DFT results

cesium gallium hydride (Cs2GaH3) (P-3m1) by an optimally tuned hybrid (PBE-based, with a spin-orbit correction) → calculated band gap indirectness (E_dir − Eg) from the optimally tuned hybrid 0.00 eV